Calculated properties

crystal	space group	case	method	result
Ca2 Hf1 Nb1 Se6	P4/mmm	fixed Sr2HfNbSe6 cell	PBEsol	reflectance at 589 nm 35.10 %; refractive index at 589 nm 2.465; extinction coefficient at 589 nm 1.785; refractive index at 193 nm 1.597; extinction coefficient at 193 nm 1.666
B2 Ga1 Mn2	Cmmm	-	r2SCAN-L	density of states within about 0.2 eV of the Fermi level 0.469 states/eV per atom; spin polarisation near the Fermi level 40.49 %; largest spin moment on one atom 0.478 μB